Simulation summary

compound, case, functional, remark, result
β-Ga₂O₃ (space group C2/m) doped with 3.2×10²¹ cm⁻³ W (8.33% substitution on the Ga sublattice), "periodic array of neutral dopants, site beside 6 O, at the undoped r2SCAN lattice, site symmetry m, no spin-orbit coupling", r²SCAN, "not checked against measurements; dopant states pin the Fermi level, so the carrier count is an estimate", "doped-to-undoped conduction band velocity ratio at the filling level for one electron per dopant, corrected for supercell band folding 0.94; unfolded conduction band (CB) weight at the Fermi level for an electron density equal to the dopant density 92 %; W contribution to the conduction band at the energy reached by filling it with one electron per dopant 3.8 %; fraction of the conduction band on the replaced host atom prior to doping, at the filling level for one electron per dopant 4.0 %"
aluminum-doped SiGe (F-43m) with a dopant concentration of 7.3×10²⁰ atoms/cm³ (3.12% of the germanium replaced), "ordered alloy, periodic array of neutral dopants, at the undoped r2SCAN lattice, no spin-orbit coupling", TASK on r²SCAN geometries, not checked against measurements, "Fermi velocity relative to that of the undoped band, corrected for supercell zone folding 0.98; spectral weight of the unfolded band at the Fermi surface 93 %; projection of the band onto Al atoms at the Fermi surface 2.6 %; fraction of the band on the replaced host atom prior to doping, at the Fermi surface 1.9 %"
3C-SiC (F-43m) with Sn on 0.926% of the C sites (4.5×10²⁰ cm⁻³), "periodic array of neutral dopants, at the undoped r2SCAN lattice, no spin-orbit coupling", LAK on r²SCAN geometries, not checked against measurements, "doped-to-undoped conduction band velocity ratio at the filling level for one electron per dopant, corrected for supercell band folding 1.01; unfolded conduction band (CB) weight at the Fermi level for an electron density equal to the dopant density 88 %; Sn contribution to the conduction band at the energy reached by filling it with one electron per dopant 2.2 %; fraction of the conduction band on the replaced host atom prior to doping, at the filling level for one electron per dopant 0.2 %"
GaN (P63mc) with Zn on 1.39% of the Ga sites (6.1×10²⁰ cm⁻³), "periodic array of neutral dopants, at the undoped r2SCAN lattice, no spin-orbit coupling", TASK on r²SCAN geometries, "not checked against measurements; the mass is rough, as the band is strongly mixed", "Fermi velocity relative to that of the undoped band, corrected for supercell zone folding 0.86"
"Ga-substituted In₂O₃ (Ia-3, 6.25% of the In sublattice, dopant concentration 1.9×10²¹ cm⁻³)", "periodic array of neutral dopants, site beside 6 O, at the undoped r2SCAN lattice, site symmetry -3, no spin-orbit coupling", HSE06 on r²SCAN geometries, "not checked against measurements; another form is close in energy, and other methods may prefer it", "doped-to-undoped conduction band velocity ratio at the filling level for one electron per dopant, corrected for supercell band folding 0.99; unfolded conduction band (CB) weight at the Fermi level for an electron density equal to the dopant density 99 %; Ga contribution to the conduction band at the energy reached by filling it with one electron per dopant 2.3 %; fraction of the conduction band on the replaced host atom prior to doping, at the filling level for one electron per dopant 3.4 %"
"InGaZnO₄:Y (R3m, 25% substitution on the In site, [Y] = 3.1×10²¹ cm⁻³)", "crystal with Ga and Zn in separate layers, periodic array of neutral dopants, at the undoped r2SCAN lattice, no spin-orbit coupling", LAK on r²SCAN geometries, not checked against measurements, "doped-to-undoped conduction band velocity ratio at the filling level for one electron per dopant, corrected for supercell band folding 1; unfolded conduction band (CB) weight at the Fermi level for an electron density equal to the dopant density 92 %; Y contribution to the conduction band at the energy reached by filling it with one electron per dopant 1.8 %; fraction of the conduction band on the replaced host atom prior to doping, at the filling level for one electron per dopant 5.9 %"
P6₃mc phase of GaN with 1.39% of its nitrogen atoms replaced by germanium (6.1×10²⁰ cm⁻³), "periodic array of neutral dopants, at the undoped r2SCAN lattice, no spin-orbit coupling", LAK on r²SCAN geometries, not checked against measurements, "band velocity relative to the undoped band's (corrected for the array's band folding, valence band, at the level that one hole per dopant would reach) 0.97; unfolded valence-band spectral weight retained at the filling level for one hole per dopant atom 68 %; share of the band on Ge (valence band, at the level that one hole per dopant would reach) 0.2 %; share of the band on the replaced atom before doping (valence band, at the level that one hole per dopant would reach) 1.1 %"
SnO₂ (P42/mnm) doped on the Sn site at an atomic ratio Sb/(Sb + Sn) = 3.12% (8.6×10²⁰ cm⁻³), "periodic array of neutral dopants, at the undoped r2SCAN lattice, no spin-orbit coupling", LAK on r²SCAN geometries, not checked against measurements, "Fermi velocity relative to that of the undoped band, corrected for supercell zone folding 1; spectral weight of the unfolded band at the Fermi surface 94 %; projection of the band onto Sb atoms at the Fermi surface 6.4 %; fraction of the band on the replaced host atom prior to doping, at the Fermi surface 1.8 %"
monoclinic β-Ga₂O₃ (C2/m) with 2.5% of the Ga atoms replaced by Zr (9.5×10²⁰ cm⁻³), "periodic array of neutral dopants, site beside 6 O, at the undoped r2SCAN lattice, no spin-orbit coupling", TASK on r²SCAN geometries, not checked against measurements, "Fermi velocity relative to that of the undoped band, corrected for supercell zone folding 0.97; spectral weight of the unfolded band at the Fermi surface 95 %; projection of the band onto Zr atoms at the Fermi surface 2.1 %; fraction of the band on the replaced host atom prior to doping, at the Fermi surface 1.3 %"
"As-doped 4H-SiC (P6₃mc, 3.0×10²¹ cm⁻³, 6.25% of Si sites substituted)", "periodic array of neutral dopants, site beside 4 C (quasi-cubic), at the undoped r2SCAN lattice, site symmetry 3m, no spin-orbit coupling", LAK on r²SCAN geometries, "not checked against measurements; another form is close in energy, and other methods may prefer it", "Fermi velocity relative to that of the undoped band, corrected for supercell zone folding 0.98; spectral weight of the unfolded band at the Fermi surface 85 %; projection of the band onto As atoms at the Fermi surface 18 %; fraction of the band on the replaced host atom prior to doping, at the Fermi surface 4.6 %"
InGaZnO4 (R3m) with Y on 6.25% of the Ga sites (7.7×10²⁰ cm⁻³), "crystal with Ga and Zn in separate layers, periodic array of neutral dopants, at the undoped r2SCAN lattice, no spin-orbit coupling", TASK on r²SCAN geometries, not checked against measurements, "doped-to-undoped conduction band velocity ratio at the filling level for one electron per dopant, corrected for supercell band folding 0.99; unfolded conduction band (CB) weight at the Fermi level for an electron density equal to the dopant density 97 %; Y contribution to the conduction band at the energy reached by filling it with one electron per dopant 0.6 %; fraction of the conduction band on the replaced host atom prior to doping, at the filling level for one electron per dopant 1.1 %"
Si₃Ge (space group P-4m2) in which Bi replaces 0.694% of the Si atoms (2.5×10²⁰ cm⁻³), "ordered alloy, periodic array of neutral dopants, site beside 2 Si and 2 Ge, at the undoped r2SCAN lattice, site symmetry mm2, no spin-orbit coupling", TASK on r²SCAN geometries, "not checked against measurements; another form is close in energy, and other methods may prefer it", "Fermi velocity relative to that of the undoped band, corrected for supercell zone folding 0.98; spectral weight of the unfolded band at the Fermi surface 95 %; projection of the band onto Bi atoms at the Fermi surface 1.8 %; fraction of the band on the replaced host atom prior to doping, at the Fermi surface 0.5 %"